[PBEsol] orthorhombic Al4PAs2Sb (Pmm2), uniaxial strain ε = +2.4% along [100]: strain energy E_s = 4.055 meV atom⁻¹, uniaxial stress σ (positive in tension) = 2.286 GPa
[revPBE+D3] rhombohedral MgZnO2 (R3m), ε_biax = +2.4% in the (0001) plane: strain energy E_s = 9.610 meV atom⁻¹, direction-averaged in-plane stress σ_ip (positive for tension) = 4.997 GPa
[MACE-MPA-0 (machine-learned potential)] orthorhombic Sc2NbVAl4Sb4 (C222), ε_biax = -0.8% in the (010) plane: strain energy E_s = 1.396 meV atom⁻¹, direction-averaged in-plane stress σ_ip (positive for tension) = -1.447 GPa
[PET-OMat-S (machine-learned potential)] tetragonal CoNiSi4 (P4/mmm), uniaxial strain ε = -1% along [001]: strain energy E_s = 0.347 meV atom⁻¹, uniaxial stress σ (positive in tension) = -0.891 GPa
[PET-MAD-S 1.6 (machine-learned potential)] monoclinic TiPtSi2 (P21/m), ε_biax = +0.75% in the (001) plane (remark: doubtful: it relaxed to a cell whose proportions differ from the given one's by over 8%): strain energy E_s = 0.356 meV atom⁻¹, direction-averaged in-plane stress σ_ip (positive for tension) = 0.528 GPa
[r²SCAN] rhombohedral Sc2InGaSe6 (R3), ε_biax = +2% in the (0001) plane: strain energy E_s = 7.001 meV atom⁻¹, direction-averaged in-plane stress σ_ip (positive for tension) = 2.327 GPa
[PET-OMAD-S (machine-learned potential)] Ta (Im-3m), +1.5% biaxial strain in the (001) plane: strain energy E_s = 2.759 meV atom⁻¹, direction-averaged in-plane stress σ_ip (positive for tension) = 1.726 GPa
[PBE+D3(BJ)] trigonal W4S5Te3 (P3m1), uniaxial strain ε = -1% along [1-100]: strain energy E_s = 1.013 meV atom⁻¹, uniaxial stress σ (positive in tension) = -1.829 GPa
[PET-OMat-S (machine-learned potential)] rhombohedral K3Au3Sb2 (R-3m), uniaxial strain ε = +1.5% along [0001]: strain energy E_s = 0.623 meV atom⁻¹, uniaxial stress σ (positive in tension) = 0.414 GPa
[SevenNet-0 (machine-learned potential)] monoclinic Pd2Ni2GeSi3 (Pm), shear strain of +3% between the [010] and [100] directions (remark: doubtful: it relaxed to a cell whose proportions differ from the given one's by over 8%): strain energy E_s = 2.334 meV atom⁻¹, shear stress σ_s = 1.774 GPa
[r²SCAN] tetragonal Ba2ZrSnO6 (P4/mmm), uniaxial strain ε = +0.5% along [100]: strain energy E_s = 0.236 meV atom⁻¹, uniaxial stress σ (positive in tension) = 1.299 GPa
[SevenNet-0 (machine-learned potential)] rhombohedral Zr3O (R32), uniaxial strain ε = -2% along [11-20]: strain energy E_s = 1.499 meV atom⁻¹, uniaxial stress σ (positive in tension) = -1.378 GPa
[MACE-MPA-0 (machine-learned potential)] orthorhombic Sr2HfTiO6 (Amm2), uniaxial strain ε = +1.2% along [100]: strain energy E_s = 1.422 meV atom⁻¹, uniaxial stress σ (positive in tension) = 2.807 GPa
[PBEsol] monoclinic HfGe2Si3N8 (Cm), uniaxial strain ε = +2.4% along [001]: strain energy E_s = 6.396 meV atom⁻¹, uniaxial stress σ (positive in tension) = 8.717 GPa
[PET-MAD-S 1.6 (machine-learned potential)] SnSb2Te4, two-dimensional structure, ε_biax = -1.5% in plane: strain energy E_s = 2.534 meV atom⁻¹, mean normal membrane stress (tension positive) = -1.192 N/m
[PET-OMat-S (machine-learned potential)] tetragonal Zr2GeSiS2 (P-4m2), +1.6% (001) biaxial strain, out-of-plane dimension fixed: strain energy E_s = 8.110 meV atom⁻¹, direction-averaged in-plane stress σ_ip (positive for tension) = 4.540 GPa